Formula	Space group	System	Method	Remark	A_iso(¹⁷⁷Hf) [MHz]	¹⁷⁷Hf dipolar HFC A_dip (A∥ = A_iso + 2A_dip) [MHz]
monoclinic HfO2	P21/c	Br on O's site, charge 0, spin 1/2, on the O site with 3 Hf at a mean 2.08 Å, about C1 symmetry, nucleus: Hf with 7 O at 2.05 to 2.24 Å, 3.47 Å from the atom with the most spin	r2SCAN on HSE06 geometries	hardly checked against measurements for such a metal; the orbital term is left out, and may be large; the isotropic part lacks core polarization	6.11	-0.34